First-principles data

1. Ti₃Mo₂ (space group R3̄m, rhombohedral): HISS lowest optical phonon frequency at Γ (imaginary shown as negative) 137.3 cm⁻¹
2. CaNi₂AgZn₂ (space group P3̄m1, trigonal): r2SCAN meta-GGA lowest optical phonon frequency at Γ (imaginary shown as negative) 91.10 cm⁻¹